Computed values

With r2SCAN+D3(BJ), we obtain for Ca2AlTaO6 in Fm-3m an electron band mass of 0.78 m0. Calculations on BaFeZnF6 in P312 with rMS-RPBEl yield a largest single-site spin moment (m_max) of 3.715 μ_B. With PBEsol, we obtain for TiFeB2 in Amm2 a magnetic moment of 0.43 Bohr magnetons per atom. With HSE03, we obtain for α-O a magnetic moment of 1.00 Bohr magnetons per atom. With r2SCAN, we obtain for Co8N in Fm-3m (+3% shear strain between [001] and [110]) a magnetic moment of 1.51 Bohr magnetons per atom. With LDA, we obtain for Ba2O5I in C2 an electronic DOS in a window of about ±0.2 eV centered on the Fermi energy of 0.497 states/eV per atom. With MVS, we obtain for K3H2F in I4/mmm an electron band mass of 1.13 m0. With HSE06, we obtain for ordered Si0.5Ge0.5 in P6_3mc a computed lowest direct bandgap of 1.354 eV. Calculations on ordered Zn0.25Mg0.75 in P-6m2 with PBEsol yield a mean atomic volume of 20.2 Å³ per atom. With r2SCAN+D3(BJ), we obtain for HfZrTiSe6 in P312 a lowest Γ-point phonon frequency excluding acoustic modes (imaginary reported as negative) of 60.10 cm^-1. Calculations on AlInGa2As3Sb in Amm2 ((001) plane strained biaxially by +4.5%) with LDA (remark: without LO-TO splitting) yield a maximum zone-center phonon frequency (no LO-TO splitting) of 306 cm^-1. With PBEsol, we obtain for AgGaSe2 in P-4m2 a lowest Γ-point phonon frequency excluding acoustic modes (imaginary reported as negative) of 38.57 cm^-1.